Computed values

YNbP2O12S (Cc) by DFT-r2SCAN -> nearest-neighbour bond length d(S–O) 1.45 Å, nearest-neighbour bond length d(P–O) 1.48 Å, nearest-neighbour bond length d(Nb–O) 1.90 Å, nearest-neighbour bond length d(Y–O) 2.17 Å
Sc2CaTe4 (Imma) by DFT-HSE06 -> theoretical lowest direct bandgap 0.87 eV, theoretical E_g^SOC 0.56 eV, theoretical direct gap E_g,dir with spin-orbit coupling included 0.56 eV
Os2KCs3O8 (P-3m1) by r2SCAN shifted to the HSE06 gap -> theoretical absorption edge offset above E_g 0.06 eV, photon energy at which the direct absorption coefficient reaches 10 μm⁻¹ 3.38 eV, 589 nm absorption coefficient due to k-conserving transitions 0.00 per μm, ideal solar cell efficiency for a 0.5 μm thick absorber with direct absorption only 8.2 %
Fe2LuB2 (I4/mmm) by DFT-r2SCAN -> NN B–B separation 1.98 Å, nearest-neighbour bond length d(Fe–B) 2.18 Å, nearest-neighbour bond length d(Lu–B) 2.62 Å
AlIn3Au4Sr2 (P-4m2) by DFT-r2SCAN -> electronic DOS at the Fermi energy 0.42 per eV per atom
MgAg4Sb2 (R-3m) by DFT-r2SCAN -> unscreened Drude plasma energy 3.39 eV, minimum unscreened ħω_p over polarizations 3.09 eV, lowest plasmon frequency 11.00 eV, α_s (opaque sample) 47 %, visible light transmittance of a 10 nm film 15 %, width of the hyperbolic region 0.00 eV
SnPtS4 (P2/m) by r2SCAN+rVV10 -> number of 5d electrons per platinum atom in filled states 8.2, occupied Pt 5d band centre relative to the VBM -4.05 eV, number of 5s electrons per tin atom in filled states 1.2, occupied Sn 5s band centre relative to the VBM -7.83 eV, number of 5p electrons per tin atom in filled states 2.0, number of 3p electrons per sulfur atom in filled states 4.5
Ruddlesden-Popper SnSr2O4 (I4/mmm) by DFT-r2SCAN -> number of 5s electrons per tin atom in filled states 0.6, occupied Sn 5s band centre relative to the VBM -6.42 eV, number of 5p electrons per tin atom in filled states 0.9, occupied Sn 5p band centre relative to the VBM -3.62 eV, number of 2p electrons per oxygen atom in filled states 5.2, occupied O 2p band centre relative to the VBM -1.56 eV
Ca2MoN3 (P-1) by DFT-r2SCAN -> stiffness coefficient c44 50.8 GPa, stiffness coefficient c55 29.3 GPa, stiffness coefficient c66 49.1 GPa, stiffness coefficient c14 -0.3 GPa, stiffness coefficient c15 -5.4 GPa, stiffness coefficient c16 -9.6 GPa
BiNi2Te (Pbcm) by DFT-r2SCAN -> D(E_F) with spin-orbit interaction 0.55 per eV per atom
Cu2Sr3O4I2 (I4/mmm) by DFT-HSE06 -> theoretical lowest direct bandgap 2.08 eV
RbFeVSe3 (P21/m) by DFT-r2SCAN -> spin polarization of the current -44 %